Simulation summary

formula	method	remark	result
cubic Na(110)/monoclinic LaVO4(001) interface	r2SCAN+rVV10	this method failed a lab check: work of separation	interface separation energy 0.751 J m-2
cubic SrPd2(100)/cubic SrMg(110) interface, lattice match 2	r2SCAN+rVV10	-	interface separation energy 2.03 J m-2; minimum atom–atom distance between film and substrate 2.57 angstrom; work function of SrPd2 minus that of SrMg 0.900 eV
orthorhombic NiSi(111)/monoclinic CuAl(001) interface	r2SCAN+rVV10	-	interface separation energy 3.40 J m-2; minimum atom–atom distance between film and substrate 2.31 angstrom; work function of NiSi minus that of CuAl 0.0162 eV
cubic ScPtSb(110)/cubic PbSe(110) interface	r2SCAN+rVV10	-	interface separation energy 1.62 J m-2; minimum atom–atom distance between film and substrate 2.70 angstrom; potential step due to the interface dipole 0.376 eV